Simulation summary

With ωB97M-V/SMD//B3LYP-D4 with no outer waters, we obtain for aqueous [Te(H2PO4)(OH)3] (seesaw, singlet, ligand bound by 1 phosphoryl O, protonated at phosphoryl O ×2; ligand, in any protonation state: phosphate) a bond order (Wiberg) between Te and the ligand phosphoryl O of 0.37, a minimum Te–OH Wiberg bond order of 0.70 and a highest WBI among the Te–OH bonds of 0.74.